Simulation summary

| crystal | symmetry | theory | result |
|---|---|---|---|
| AlTiVO4 | Imma | r²SCAN | mean atomic volume 10.2 Å^3/atom |
| YSbSi2As8Te6 | P3 | r2SCAN+rVV10 | mass density 4.86 g/cm^3; energy relative to competing phases 28 meV per atom; cohesive energy (E_coh) 3.39 eV atom⁻¹ |
| Zn | P63/mmc | r2SCAN+rVV10 | formation enthalpy 0.01 eV atom⁻¹ |
| Ti6TaZn3Ga18 | R-3 | r²SCAN | bulk modulus B0 114 GPa |